{"compound": "W₃NbS₄Te₄", "space_group": "Pm", "method": "PBEsol", "average DOS within approximately ±0.4 eV of the Fermi level [states/eV per atom]": 0.412}